DFT results

tetragonal Ti₃RhH₄ [P4/mmm] was studied in DFT-r2SCAN, where its formation energy from the elements equals -0.59 eV per atom.

Within DFT-PBEsol, HfCo3B2 [P6/mmm] is found to have a formation energy from the elements of -0.65 eV per atom.

Within DFT-r2SCAN, trigonal Zr₃C₂ [P3̄m1] is found to have a formation energy from the elements of -0.85 eV per atom.

Within DFT-r2SCAN, rhombohedral BaTiO₃ [R3m] is found to have a formation energy from the elements of -3.41 eV per atom. Experiment gives BaTiO3 (P4mm) a formation enthalpy of -1659.8 kJ/mol (298 K).

Within DFT-r2SCAN, cubic MgPdPb [F4̄3m] is found to have a formation energy from the elements of -0.40 eV per atom.

Within DFT-r2SCAN, cubic LiPtCuSi [F4̄3m] is found to have a formation energy from the elements of -0.46 eV per atom.

rhombohedral Lu₄NH₄ [R3̄m] was studied in r²SCAN+rVV10, where its formation energy from the elements equals -0.95 eV per atom.

tetragonal Y₂Al₂O₅Cl₂ [I4/mmm] was studied in r²SCAN+D4, where its formation energy from the elements equals -3.27 eV per atom.

Within DFT-r2SCAN, tetragonal BaAc₂O₄ [I4̄2d] is found to have a formation energy from the elements of -3.28 eV per atom.

Within r²SCAN+rVV10, triclinic NbI₅Cl₆ [P1̄] is found to have a formation energy from the elements of -0.81 eV per atom.

κ-Co₃AlC [Pm3̄m] was studied in DFT-r2SCAN, where its formation energy from the elements equals -0.10 eV per atom.

Within DFT-r2SCAN, Nb2Ni7Ga5 [P-3m1] is found to have a formation energy from the elements of -0.38 eV per atom.

Zr5Bi3As [P63/mcm] was studied in DFT-r2SCAN, where its formation energy from the elements equals -0.66 eV per atom.

orthorhombic Rb₂CdTiSe₄ [Fddd] was studied in DFT-r2SCAN, where its formation energy from the elements equals -1.30 eV per atom.

Within r²SCAN+rVV10, trigonal RbCu₂RhBr₆ [P3̄1m] is found to have a formation energy from the elements of -0.68 eV per atom.

Within r²SCAN+rVV10, rhombohedral ZnInAsTe [R3m] is found to have a formation energy from the elements of -0.44 eV per atom.

rhombohedral Li₂Pd₂Sn [R3̄m] was studied in DFT-PBE, where its formation energy from the elements equals -0.56 eV per atom.

Ba2N3 [P-1] was studied in DFT (LDA), where its formation energy from the elements equals -0.82 eV per atom.

H-phase Ti₂CS was studied in r²SCAN+rVV10, where its formation energy from the elements equals -1.47 eV per atom.

monoclinic Zn(IO₃)₂ [P2₁] was studied in DFT-r2SCAN, where its formation energy from the elements equals -0.63 eV per atom.

Within r²SCAN+rVV10, tetragonal BaCu₂Sb₂ [I4/mmm] is found to have a formation energy from the elements of -0.55 eV per atom.

orthorhombic LuScS₃ [Imm2] was studied in r²SCAN+rVV10, where its formation energy from the elements equals -2.25 eV per atom.

Within B3LYP, calcite-type InBO₃ is found to have a formation energy from the elements of -2.23 eV per atom.

Within DFT-r2SCAN, cubic Li₇Pd₄Ga₅ [P4̄3m] is found to have a formation energy from the elements of -0.55 eV per atom.

Within DFT-r2SCAN, hexagonal SrPt₃Ga₂ [P6/mmm] is found to have a formation energy from the elements of -0.95 eV per atom.

cubic CsInSiF₆ [F4̄3m] was studied in r²SCAN+rVV10, where its formation energy from the elements equals -3.10 eV per atom.

Within r²SCAN+rVV10, rhombohedral ordered Cs₁.₅Rb₀.₅O [R3̄m] is found to have a formation energy from the elements of -1.16 eV per atom.

Within r²SCAN+rVV10, rhombohedral K₂Sr₂N [R3̄m] is found to have a formation energy from the elements of -0.35 eV per atom.

rhombohedral AgCd₂NbF₆ [R3̄] (spin-unpolarized) was studied in vdW-DF3-opt2, where its formation energy from the elements equals -2.24 eV per atom.

Within DFT-r2SCAN, rhombohedral K₂Ca(TeO₃)₂ [R3̄m] is found to have a formation energy from the elements of -1.83 eV per atom.

Within DFT-r2SCAN, orthorhombic BiRhO₃ [Cmcm] is found to have a formation energy from the elements of -1.10 eV per atom.

Within DFT-r2SCAN, Li3Pd2Pt [P-3m1] is found to have a formation energy from the elements of -0.43 eV per atom.